DFT results

NiPdCu8In2 in Immm, #71; HSE06; density of states within about 0.4 eV of the Fermi level 0.284 states/eV per atom
IrPtO4 in Cmmm; PBEsol; density of states within about 0.4 eV of the Fermi level 0.540 states/eV per atom; highest zone-centre vibration of the computed cell 764.3 cm⁻¹
FePt in Pmma, #51; AM05+SOC; density of states within about 0.4 eV of the Fermi level 0.898 states/eV per atom; largest spin moment on one atom 2.829 μB; largest orbital moment on one atom, in size 0.062 μB [observed: FePt (chemically ordered): ordered moment = 2.8 μB (for Fe, neutron diffraction)]
Y6AlCr2N3 in C2/m, #12; r2SCAN (remark: not the ground state); density of states within about 0.4 eV of the Fermi level 0.484 states/eV per atom; spin polarisation near the Fermi level 7.43 %; highest zone-centre vibration of the computed cell 414.7 cm⁻¹; largest spin moment on one atom 4.181 μB; energy of mixing from Y2CrN and Y2AlN in the R-3m structure -13.04 meV/atom
ZrCuGa in P-6m2, #187; rev-vdW-DF2; density of states within about 0.4 eV of the Fermi level 0.518 states/eV per atom
Ba2Sr3Pd in C2/m; PBEsol (remark: doubtful: it relaxed to a cell whose proportions differ from the given one's by over 8%); density of states within about 0.4 eV of the Fermi level 1.040 states/eV per atom
Sr3LaO4 in C2/m, #12; PBEsol; density of states within about 0.4 eV of the Fermi level 0.217 states/eV per atom; shear modulus (Hill average) 60.14 GPa; Young's modulus (Hill average) 151.1 GPa; highest zone-centre vibration of the computed cell 375.9 cm⁻¹; Poisson's ratio (Hill average) 0.256; longitudinal speed of sound in a polycrystal 5.625 km/s
La3RuBi in R3m, #160; MS-B86bl; density of states within about 0.4 eV of the Fermi level 0.850 states/eV per atom
Ti2NbMoN2 in P4mm; r²SCAN+D3(BJ); density of states within about 0.4 eV of the Fermi level 0.503 states/eV per atom
In2SbAlP3As in Pm, #6; PBEsol; density of states within about 0.4 eV of the Fermi level 0.124 states/eV per atom; highest zone-centre vibration of the computed cell 434.7 cm⁻¹
SrAg2GaSi in C2, #5; optPBE-vdW; density of states within about 0.4 eV of the Fermi level 0.405 states/eV per atom
TaNb5C6 in P-6, #174; r2SCAN; density of states within about 0.4 eV of the Fermi level 0.488 states/eV per atom; highest zone-centre vibration of the computed cell 784.0 cm⁻¹